Ag2AlGaCl2Br6 (P1) was studied in SOGGA11 (remark: doubtful: it includes the strain energy of another functional's geometry), where its E_mix (ref. AgGaClBr₃ and AgAlClBr₃, both P1) equals 0.209 meV atom⁻¹.